Simulation summary

We ran r²SCAN on Sr2AuF6 (Cmce) and found that its rms displacement along one axis at 298 K (Sr) is 0.089 Å, its rms displacement along one axis at 298 K (Au) is 0.091 Å and its rms displacement along one axis at 298 K (F) is 0.120 Å.
When NaCaLaH6 (P3) is calculated with r²SCAN, the rms displacement along one axis at 298 K (Na) is 0.224 Å, the rms displacement along one axis at 298 K (Ca) is 0.096 Å, the rms displacement along one axis at 298 K (La) is 0.085 Å and the rms displacement along one axis at 298 K (H) is 0.165 Å.
We ran r²SCAN on magnesia and found that its rms displacement along one axis at 298 K (Mg) is 0.062 Å and its rms displacement along one axis at 298 K (O) is 0.062 Å.
When CrB-type YGe (Cmcm) is calculated with r²SCAN, the rms displacement along one axis at 298 K (Y) is 0.074 Å and the rms displacement along one axis at 298 K (Ge) is 0.081 Å.
When MgNbOsAl (F-43m) is calculated with r²SCAN, the rms displacement along one axis at 298 K (Mg) is 0.078 Å, the rms displacement along one axis at 298 K (Nb) is 0.057 Å, the rms displacement along one axis at 298 K (Os) is 0.058 Å and the rms displacement along one axis at 298 K (Al) is 0.071 Å.
When AgAuF4 (I4/mcm) is calculated with r²SCAN, the rms displacement along one axis at 298 K (Ag) is 0.125 Å, the rms displacement along one axis at 298 K (Au) is 0.106 Å and the rms displacement along one axis at 298 K (F) is 0.146 Å.
We ran r²SCAN on scandium dioxide (C2/m) and found that its rms displacement along one axis at 298 K (Sc) is 0.059 Å and its rms displacement along one axis at 298 K (O) is 0.068 Å.
When Pt2Te3 (R-3m) is calculated with r²SCAN+rVV10, the rms displacement along one axis at 298 K (Pt) is 0.075 Å and the rms displacement along one axis at 298 K (Te) is 0.082 Å.
We ran r²SCAN on La2Cu2O5 (P42/m) and found that its rms displacement along one axis at 298 K (La) is 0.071 Å, its rms displacement along one axis at 298 K (Cu) is 0.073 Å and its rms displacement along one axis at 298 K (O) is 0.083 Å.
When cobalt fluoride (P4_2/mnm) is calculated with r²SCAN+U, the rms displacement along one axis at 298 K (Co) is 0.082 Å and the rms displacement along one axis at 298 K (F) is 0.109 Å.
When barium zincate (Cmcm) is calculated with r²SCAN, the rms displacement along one axis at 298 K (Ba) is 0.086 Å, the rms displacement along one axis at 298 K (Zn) is 0.078 Å and the rms displacement along one axis at 298 K (O) is 0.096 Å.
We ran r²SCAN on Ba2ScO3F (I4mm) and found that its rms displacement along one axis at 298 K (Ba) is 0.084 Å, its rms displacement along one axis at 298 K (Sc) is 0.071 Å, its rms displacement along one axis at 298 K (O) is 0.099 Å and its rms displacement along one axis at 298 K (F) is 0.127 Å.
When NpAm6O12 (R-3) is calculated with r²SCAN, the rms displacement along one axis at 298 K (Np) is 0.056 Å, the rms displacement along one axis at 298 K (Am) is 0.065 Å and the rms displacement along one axis at 298 K (O) is 0.086 Å.
We ran r²SCAN on K4P2S6·4H2O (P2_1/c) and found that its rms displacement along one axis at 298 K (K) is 0.172 Å, its rms displacement along one axis at 298 K (H) is 0.213 Å, its rms displacement along one axis at 298 K (P) is 0.123 Å, its rms displacement along one axis at 298 K (O) is 0.172 Å and its rms displacement along one axis at 298 K (S) is 0.150 Å.
We ran r²SCAN+rVV10 on La2Cl5 (P2_1/m) and found that its rms displacement along one axis at 298 K (La) is 0.101 Å and its rms displacement along one axis at 298 K (Cl) is 0.119 Å.
We ran r²SCAN+rVV10 on Ba(SCN)Cl·H2O (Pnma) and found that its rms displacement along one axis at 298 K (Ba) is 0.118 Å, its rms displacement along one axis at 298 K (C) is 0.129 Å, its rms displacement along one axis at 298 K (O) is 0.186 Å, its rms displacement along one axis at 298 K (N) is 0.152 Å, its rms displacement along one axis at 298 K (H) is 0.231 Å and its rms displacement along one axis at 298 K (S) is 0.146 Å.